Calculated properties

SiSe2 (silicon(IV) selenide) [I-42d], arsenic on the selenium site | r²SCAN+rVV10 with HSE06 band edges | spectral width of the emission at T = 300 K (e⁻ capture, initial q = 0): 0.34 eV
wurtzite zinc monoselenide [P6_3mc], zinc self-interstitial | r²SCAN with HSE06 band edges (remark: further charges may be stable) | PL FWHM (300 K, hole capture, initial charge +1): 0.37 eV